First-principles data

crystal & symmetry & method & result \\
\hline
CdHg$_4$TeSe$_4$ & I$\bar{4}$m2 & r2SCAN+rVV10 & number of 5d electrons per mercury atom in filled states 10; Hg 5d-band center vs. E$_F$ (occupied states) -6.78 eV; number of 4d electrons per cadmium atom in filled states 10; Cd 4d-band center vs. E$_F$ (occupied states) -8.41 eV; number of 5s electrons per tellurium atom in filled states 1.9; Te 5s-band center vs. E$_F$ (occupied states) -11.17 eV \\
AlYBa$_2$Te$_5$ & Cmc2$_1$ & r2SCAN+rVV10 & number of 5p electrons per barium atom in filled states 6.0; centroid of the occupied Ba 5p PDOS (E$_{VBM}$ = 0) -12.93 eV; number of 4d electrons per yttrium atom in filled states 1.8; number of 3p electrons per aluminum atom in filled states 1.9; number of 5s electrons per tellurium atom in filled states 1.8; centroid of the occupied Te 5s PDOS (E$_{VBM}$ = 0) -10.23 eV \\
Y3NiIn3Ga2 & P-62m & r²SCAN & number of 5p electrons per indium atom in filled states 2.3; In 5p-band center vs. E$_F$ (occupied states) -3.12 eV; number of 4s electrons per gallium atom in filled states 1.1; Ga 4s-band center vs. E$_F$ (occupied states) -6.73 eV; number of 4p electrons per gallium atom in filled states 2.4; Ga 4p-band center vs. E$_F$ (occupied states) -2.42 eV \\
AgTeSe3 & C2/m & r2SCAN+rVV10 & number of 4d electrons per silver atom in filled states 9.8; Ag 4d-band center vs. E$_F$ (occupied states) -3.68 eV; number of 5s electrons per tellurium atom in filled states 1.9; Te 5s-band center vs. E$_F$ (occupied states) -11.53 eV; number of 5p electrons per tellurium atom in filled states 3.5; Te 5p-band center vs. E$_F$ (occupied states) -3.76 eV \\